Simulation summary

1. a-SiO2 after densification, reaction Si-O + HF → Si-F + H-O of one molecule with one Si-O bond, minimum over the sampled bonds of this type: r2SCAN+rVV10 (remark: this method missed its lab check on reaction energies; the glass is a bond-switching model) reaction energy (from the free gas and the empty glass, negative if favourable) -1.23 eV
2. clean ruthenium (0001) surface, ordered monolayer of the sulfonic acid C4H10O3S (R-SO3H → RSO3* + ½ H2, R = butyl), 4.54 molecules/nm², 2 per cell: rev-vdW-DF2 (remark: this kind of calculation missed its lab check; such tilts were far too large) mean tilt of the tails from the surface normal 41 degrees
3. single F-for-O substitution in an amorphous InGaZnO4 model obtained by cooling at 3 K ps⁻¹, O site originally coordinated by Zn (1.97 Å) and three In (2.10, 2.27 and 2.45 Å): DD-PBE0 (remark: a learned potential made the glass; not checked against measurements; one site in one model) reaction energy of filling the O vacancy (negative if favourable) (from ½F2, charge 0 when empty and +1 when filled, Fermi level at the conduction band minimum) -4.34 eV, reaction energy of filling the O vacancy (negative if favourable) (from ½F2, charge +2 when empty and +1 when filled, Fermi level at the conduction band minimum) -5.05 eV
4. otherwise H-passivated Si(001)-(2×1) surface, band of the antisymmetric deformation of SiH3 bonded to Si (mixed with the antisymmetric deformation of SiH3 bonded to Ge; 2 modes per cell) at the reacting site after the step Si2H6(g) → SiH3* + SiH3* (at the two atoms of one dimer (bare Si and bare Ge)), lateral cell size 2.4 nm²: PBEsol (remark: not checked against measurements; the product may have lower forms; rough, from few k-points) infrared intensity (per cell, summed over both in-plane directions) 170 km/mol
5. baddeleyite-type HfO2, v_O center, charge +1, spin 1/2, on the O site with 3 Hf at a mean 2.08 Å, about C1 symmetry, nucleus: O with 4 Hf at 2.11 to 2.29 Å, 6.03 Å from the atom with the most spin: r2SCAN on HSE06 geometries (remark: in a test radical the isotropic part was over 25% off the all-electron value) isotropic ¹⁷O hyperfine coupling a -14.7 MHz, axial ¹⁷O hyperfine coupling b (A∥ = a + 2b) -1.61 MHz
6. decomposition of surface-bound N2H4 to surface-bound NH2NH and H on Mo(110) with 10.7 coadsorbed F atoms per nm², simulation cell of 1.12 nm² in the surface plane: harmonic transition-state theory on rev-vdW-DF2 (remark: this method missed its lab check on clean surfaces' barriers; the layer has a lower arrangement that the search missed; the layer rearranges into a higher form than its reference, and a lower one may exist) log10 of the forward rate constant in s⁻¹ (200 °C) 3.2, log10 of the forward rate constant in s⁻¹ (300 °C) 4.9, log10 of the forward rate constant in s⁻¹ (400 °C) 6.2, log10 of the backward rate constant in s⁻¹ (300 °C, per site at unit coverages) -2.0